DFT results

ordered Ga0.75Al0.25P (space group I-42m), (102) surface
functional: r2SCAN
surface energy: 0.95 J/m2

TaIrB2 (space group P-6m2), (11-21) surface
functional: PBEsol
surface energy: 2.16 J/m2

HfSnS3 (space group Cmc21), (021) surface
functional: r2SCAN+rVV10
surface energy: 0.44 J/m2

SrW6Br6Cl8 (space group R-3), (10-14) surface
functional: r2SCAN
surface energy: 0.19 J/m2

Y4Cu2O7 (space group C2/m), (40-3) surface
functional: r2SCAN+U
surface energy: 0.76 J/m2

Al4W3Re2O21 (space group Pc), (10-1) surface
functional: r2SCAN
surface energy: 0.95 J/m2

TiSnF6 (space group P1), (101) surface
functional: r2SCAN
surface energy: 0.20 J/m2

Nb4Ga2C (space group Fd-3m), (111) surface
functional: r2SCAN
surface energy: 2.17 J/m2